compound, space group, system, measured, theory, remark, result
Fe, Im-3m, started as bcc, "ordered moment 2.22 μB (bcc, for Fe, polarised neutron diffraction)", WC, -, density of states within about 0.2 eV of the Fermi level 0.939 states/eV per atom; mean Fermi velocity 4.387 10⁵ m/s; spin polarisation near the Fermi level 37.16 %; largest spin moment on one atom 2.016 μB
hexagonal MoP (molybdenum phosphide), P6_3/mmc, -, -, PBEsol, -, density of states within about 0.2 eV of the Fermi level 0.431 states/eV per atom
tetragonal Rb-Mg-Sn compound Rb2Mg5Sn3, I4/mmm, -, -, rSCAN, doubtful, density of states within about 0.2 eV of the Fermi level 0.210 states/eV per atom
trigonal GaGe2SbTe5, P3m1, -, -, rVV10, -, density of states within about 0.2 eV of the Fermi level 0.348 states/eV per atom